{"formula": "amorphous Si3N4 bearing fluorine and NH in a rearranged geometry", "case": "one impact of a neutral 35 eV Ar atom, 0° incidence, aimed 0.1 Å from the midpoint of the widest opening between the uppermost atoms, line of flight 0.24 Å from a H atom lying 1.7 Å beneath the top and 0.37 Å from a N atom lying 2.5 Å beneath the top, T_slab = 0 K, depths below the topmost host atom (negative above)", "xc": "r2SCAN molecular dynamics", "remark": "one trajectory, not a mean; a learned potential made the glass", "kinetic energy of the impinging particle at a simulation time of 1 fs [eV]": 35.05, "kinetic energy of the impinging particle at a simulation time of 6 fs [eV]": 34.97, "kinetic energy of the impinging particle at a simulation time of 11 fs [eV]": 33.83, "kinetic energy of the impinging particle at a simulation time of 16 fs [eV]": 27.71, "kinetic energy of the impinging particle at a simulation time of 21.5 fs [eV]": 15.73, "kinetic energy of the impinging particle at a simulation time of 22.5 fs [eV]": 13.72}
{"formula": "cation-codoped polar orthorhombic Hf0.5Zr0.5O2 containing Y (9.38% of cation sites) and V (9.38% of cation sites)", "case": "no applied stress, one quasirandom Hf13Zr13Y3V3O64 supercell, lowest-energy route found for polarity inversion of 32 f.u., path unconstrained", "xc": "PBEsol", "remark": "not checked against measurements; the polar phase is strongly distorted; the path passes a structure below both polar states", "energy barrier for polarization reversal [meV per formula unit]": 15.1}
{"formula": "amorphous gallium zinc oxide with an atomic Ga:Zn ratio of 1:5", "case": "Zn atom (bonded to 4 O at 1.89 to 2.05 Å), quenched sample no. 3, free of defects", "xc": "r2SCAN with semicore states", "remark": "such values missed their lab check; a learned potential made the glass", "QCC C_Q for Zn-67 [MHz]": -16.4}
{"formula": "amorphous indium gallium oxide with an atomic In:Ga ratio of 3:1", "case": "O atom (bonded to 2 In and 1 Ga; 3.21 Å from the defect) at interstitial H (charge -1; as a hydroxyl; nearest metals Ga at 2.7 Å, Ga at 2.7 Å, In at 2.8 Å, In at 2.8 Å and Ga at 3.2 Å)", "xc": "HSE06 on r2SCAN geometries", "remark": "such values missed their lab check; a learned potential made the glass; metals trap two of the electrons, and in HSE06 such forms are almost never as stable as charge +1; includes a lasting rearrangement of the glass", "nuclear quadrupole coupling constant C_Q of ¹⁷O [MHz]": 5.32}